DFT results

Calculations on a substitutional copper impurity at the yttrium site in cubic Y₂O₃ (space group Ia3̄) (charge +1, spin 1/2, on the Y site with 6 O at a mean 2.28 Å, about C1 symmetry, nucleus: Y with 6 O at 2.20 to 2.29 Å, 2.27 Å from the atom with the most spin) with HSE (remark: hardly checked against measurements for such a metal; the isotropic part lacks core polarization) yield a principal ⁸⁹Y hyperfine value (smallest in size) of 7.79 MHz, a principal ⁸⁹Y hyperfine value (middle in size) of 8.14 MHz and a principal ⁸⁹Y hyperfine value (largest in size) of 8.46 MHz.